Calculated properties

1. gas-phase dissociative electron attachment e⁻ + 1,4-C6H4(NH2)2 → C6H7N2 (SMILES [NH]c1ccc(N)cc1) + H⁻, parent molecule: 1,4-diaminobenzene: PBE0-D3(BJ)//ωB97X-D3(BJ) (remark: not checked against measurements) minimum energy thermochemically required for the reaction at 0 K 2.94 eV
2. gas-phase dissociative ionization e⁻ + BH2Ph → BH2 + Ph⁺ + 2 e⁻: PBE0-D3(BJ)//ωB97X-D3(BJ) (remark: not checked against measurements) minimum energy thermochemically required for the reaction at 0 K 13.27 eV
3. gas-phase electron-impact dissociative ionization Ga(OH) + e⁻ → OH⁺ + Ga + 2e⁻: B2GP-PLYP-D3(BJ)//ωB97X-D3(BJ) (remark: not checked against measurements) minimum energy thermochemically required for the reaction at 0 K 17.63 eV
4. the gas-phase dissociative electron attachment e⁻ + InH2(OH) → InH(OH)⁻ + H: PBE0-D3(BJ)//ωB97X-D3(BJ) (remark: not checked against measurements) minimum energy thermochemically required for the reaction at 0 K 1.16 eV
5. gas-phase reaction e + CH3CF2 → CH3⁺ + CF2 + 2e, parent molecule: 1,1-difluoroethyl radical: r2SCAN-D4//ωB97X-D3(BJ) (remark: not checked against measurements) minimum energy thermochemically required for the reaction at 0 K 12.86 eV
6. gas-phase dissociative electron attachment e⁻ + Ta(OMe) → Ta⁻ + OCH3: CCSD(T)//ωB97X-D3(BJ) (remark: not checked against measurements; spin-contaminated; an atom's spin-orbit lowering may be too small) minimum energy thermochemically required for the reaction at 0 K 4.46 eV
7. gas-phase ion-pair formation e⁻ + Ta(NtBu)Br2 → TaBr2⁻ + NtBu⁺ (rearranged) + e⁻: B2GP-PLYP-D3(BJ)//ωB97X-D3(BJ) (remark: not checked against measurements; a ground state's spin is unsure) minimum energy thermochemically required for the reaction at 0 K 10.84 eV
8. the gas-phase dissociative electron attachment e⁻ + SnMe2I2 → SnMe2I⁻ + I: B2GP-PLYP-D3(BJ)//ωB97X-D3(BJ) (remark: not checked against measurements) minimum energy thermochemically required for the reaction at 0 K 0.41 eV
9. gas-phase EI fragmentation pathway CF3OH + e⁻ → CF2OH + F⁺ + 2e⁻, parent molecule: trifluoromethanol: r2SCAN-D4//ωB97X-D3(BJ) minimum energy thermochemically required for the reaction at 0 K 22.83 eV
10. electron-impact ion-pair formation from gas-phase SnCl2(NH2) yielding SnCl2⁺ and NH2⁻: r2SCAN-D4//ωB97X-D3(BJ) (remark: not checked against measurements) minimum energy thermochemically required for the reaction at 0 K 10.59 eV
11. gas-phase electron-impact dissociative ionization e + YCl3(AsH3) → YCl2(AsH3)⁺ + Cl + 2e: B2GP-PLYP-D3(BJ)//ωB97X-D3(BJ) (remark: not checked against measurements) minimum energy thermochemically required for the reaction at 0 K 11.33 eV
12. electron-attachment-induced cleavage of vapor-phase PCl2(NCO) into neutral PCl(NCO) and the atomic chlorine anion: r2SCAN-D4//ωB97X-D3(BJ) (remark: not checked against measurements) minimum energy thermochemically required for the reaction at 0 K -0.33 eV
13. gas-phase ion-pair formation e⁻ + SiMe2Cl → SiMeCl⁺ + CH3⁻ + e⁻: ωB97M-V//ωB97X-D3(BJ) (remark: not checked against measurements) minimum energy thermochemically required for the reaction at 0 K 10.79 eV
14. formation of the GaCl2(PH3)⁺/Cl⁻ ion pair in electron collisions with free GaCl3(PH3) molecules: r2SCAN-D4//ωB97X-D3(BJ) (remark: not checked against measurements) minimum energy thermochemically required for the reaction at 0 K 7.51 eV
15. gas-phase dissociative electron attachment e⁻ + Pt(CO)2(CNMe) → Pt(CO)2⁻ + CNMe, CNMe: methyl isocyanide: r2SCAN-D4//ωB97X-D3(BJ) (remark: not checked against measurements) minimum energy thermochemically required for the reaction at 0 K 0.22 eV
16. reaction PCl5(g) + e⁻ → PCl4⁻(g) + Cl(g): r2SCAN-D4//ωB97X-D3(BJ) (remark: not checked against measurements) minimum energy thermochemically required for the reaction at 0 K -1.31 eV
17. gas-phase dissociative electron attachment e⁻ + Si(OEt)4 → Si(OEt)3 + OEt⁻: PBE0-D3(BJ)//ωB97X-D3(BJ) (remark: not checked against measurements) minimum energy thermochemically required for the reaction at 0 K 3.55 eV
18. the gas-phase dissociative electron attachment e⁻ + LiBr → Li + Br⁻: ωB97M-V//ωB97X-D3(BJ) (remark: not checked against measurements) minimum energy thermochemically required for the reaction at 0 K 0.94 eV
19. gas-phase dissociative ionization e⁻ + CuH(hfac) → CuH + hfac⁺ (rearranged) + 2 e⁻, hfac: hexafluoroacetylacetonato: ωB97M-V//ωB97X-D3(BJ) (remark: not checked against measurements) minimum energy thermochemically required for the reaction at 0 K 12.71 eV
20. reaction MgF(OH)(g) + e⁻ → Mg(OH)⁻(g) + F(g): CCSD(T)//ωB97X-D3(BJ) (remark: not checked against measurements) minimum energy thermochemically required for the reaction at 0 K 4.94 eV
21. reaction CFClBr(g) + e⁻ → CClBr⁻(g) + F(g): r2SCAN-D4//ωB97X-D3(BJ) (remark: not checked against measurements) minimum energy thermochemically required for the reaction at 0 K 2.46 eV
22. gas-phase dissociative electron attachment e⁻ + InMe2(tBu) → InMe2⁻ + tBu: r2SCAN-D4//ωB97X-D3(BJ) (remark: not checked against measurements) minimum energy thermochemically required for the reaction at 0 K 0.68 eV
23. gas-phase dissociative electron attachment e⁻ + Ir(C5Me5)(C2H4)2 → Ir(C5Me5)(C2H4)⁻ + C2H4: ωB97M-V//ωB97X-D3(BJ) (remark: not checked against measurements) minimum energy thermochemically required for the reaction at 0 K 1.44 eV
24. the gas-phase ion-pair formation e⁻ + Zr(OH)3 → Zr(OH)2⁺ + OH⁻ + e⁻: ωB97M-V//ωB97X-D3(BJ) (remark: not checked against measurements) minimum energy thermochemically required for the reaction at 0 K 10.09 eV
25. gas-phase dissociative electron attachment e⁻ + BMe2(OtBu) → BMe(OtBu)⁻ + CH3: r2SCAN-D4//ωB97X-D3(BJ) (remark: not checked against measurements) minimum energy thermochemically required for the reaction at 0 K 3.96 eV
26. gas-phase dissociative electron attachment e⁻ + WCpH2 → WCpH + H⁻: CCSD(T)//ωB97X-D3(BJ) (remark: not checked against measurements; a ground state's spin is unsure) minimum energy thermochemically required for the reaction at 0 K 2.24 eV
27. gas-phase dissociative ionization e⁻ + GaPhCl2 → GaCl2⁺ + Ph + 2 e⁻: B2GP-PLYP-D3(BJ)//ωB97X-D3(BJ) (remark: not checked against measurements) minimum energy thermochemically required for the reaction at 0 K 11.88 eV
28. gas-phase dissociative electron attachment e⁻ + tBuOH → OtBu⁻ + H, parent molecule: tert-butanol: B2GP-PLYP-D3(BJ)//ωB97X-D3(BJ) (remark: not checked against measurements) minimum energy thermochemically required for the reaction at 0 K 2.59 eV
29. gas-phase dissociative electron attachment e⁻ + SeH(NHMe) → Se(NHMe) + H⁻: B2GP-PLYP-D3(BJ)//ωB97X-D3(BJ) (remark: not checked against measurements) minimum energy thermochemically required for the reaction at 0 K 2.14 eV
30. gas-phase EI fragmentation pathway PtBr(CO) + e⁻ → Pt(CO) + Br⁺ + 2e⁻: r2SCAN-D4//ωB97X-D3(BJ) (remark: not checked against measurements) minimum energy thermochemically required for the reaction at 0 K 14.50 eV
31. formation of the IrHF⁺/F⁻ ion pair in electron collisions with free IrHF2 molecules: PBE0-D3(BJ)//ωB97X-D3(BJ) (remark: not checked against measurements) minimum energy thermochemically required for the reaction at 0 K 10.84 eV
32. gas-phase reaction e + FeH(CO)3 → CO⁺ + FeH(CO)2 + 2e: B2GP-PLYP-D3(BJ)//ωB97X-D3(BJ) (remark: not checked against measurements; a ground state's spin is unsure; spin-contaminated) minimum energy thermochemically required for the reaction at 0 K 16.52 eV